DFT results

tetragonal Ba$_{3}$PbCa$_{4}$Te$_{8}$ in I4/mmm
functional: WC
remark: doubtful: it includes the strain energy of another functional's geometry
mixing energy relative to BaCaTe$_{2}$ and PbCaTe$_{2}$ in the P4/mmm structure: 6.183 meV atom⁻¹